Calculated properties

| crystal | space group | functional | result |
|---|---|---|---|
| AgPb2InS4 | C2/m | r²SCAN+rVV10 | lowest optical phonon frequency 31 1/cm; max. Gamma-point phonon frequency (incl. LO/TO splitting) 276 1/cm |
| Li₂PtIn | F-43m, no. 216 | r2SCAN | volume per atom 16 A^3/atom |
| KNi2CoO6 | Cmcm | r²SCAN+U | smallest eigenvalue of the κ_lat tensor (r2SCAN+U, T = 300 K) 2.13 W m-1 K-1; lattice thermal conductivity anisotropy κ_max/κ_min at room temperature (r2SCAN+U) 27.3; average frequency-normalised phonon broadening at room temperature at the r2SCAN+U level 0.7 %; r2SCAN+U BTE 4ph share of heat-carrying phonon scattering at room temperature 9 %; maximum directional κL at room temperature from the r2SCAN+U phonon Boltzmann transport equation 57.94 W m-1 K-1; Λ50 (r2SCAN+U phonon BTE, 300 K) 41.2 nm |
| SrSn₂ | P6₃mc, no. 186 | r2SCAN | ΔHf -0.6 eV per atom |
| Hf₂In₃CCl₂ | P-3m1, no. 164 | r²SCAN+rVV10 | plasma frequency anisotropy (ωp,max − ωp,min) 5.73 eV |
| NaTiF₅ | Immm, no. 71 | PBEsol | volume per atom 15 A^3/atom |
| Th₂SnTe | R-3m, no. 166 | isotropic Eliashberg theory in PBEsol | isotropic Eliashberg Tc 0.0 K |
| OsPdP₆ | C2/m, no. 12 | r2SCAN | volume per atom 17 A^3/atom |
| SrNi₂Sb₂ | I4/mmm, no. 139 | r²SCAN+rVV10 | ρ_calc 7.11 g cm⁻³; E_hull (compound itself excluded from the hull) 11 meV atom⁻¹; cohesive energy of the solid 4.04 eV per atom; density of states at the Fermi level 0.46 per eV per atom |
| MnSbSe₂Cl | C2/m, no. 12 | HSE06 | theoretical direct gap Eg^dir 2.02 eV |
| skutterudite SrOs₄Sb₁₂ | - | a learned potential, quasi-harmonic to first order, on a structure that the potential relaxed and DFT didn't | direction-averaged linear CTE at room temperature (MLIP) 7.7 10⁻⁶/K; MLIP-predicted mean CLTE, 300 K to 1000 K 8.0 10⁻⁶/K; Grüneisen parameter γ at room temperature (MLIP) 1.51; constant-volume temperature derivative of pressure at room temperature from a machine-learned force field 2.52 MPa/K; MLIP-predicted coefficient of thermal expansion αa at room temperature 7.7 10⁻⁶/K; coefficient of thermal expansion in the b direction at room temperature calculated with a machine learning interatomic potential 7.7 10⁻⁶/K |
| KCa₃NbN₄ | I4₁/a, no. 88 | r²SCANh | ΔHf -1.1 eV per atom |